monoclinic HfO$_{2}$, O self-interstitial (O$_{i}$), total magnetic moment 1 μB for q = -1 and 0 μB for q = -2
functional: HISS
remark: one charge is never the lowest (negative U); the host also self-traps holes; from an extrapolated curve; such barriers missed their lab check, and real ones can be far lower
ΔE$_{b}$ for hole capture, q = -2 (classical, from potential energy curves along the configuration coordinate): 0.15 eV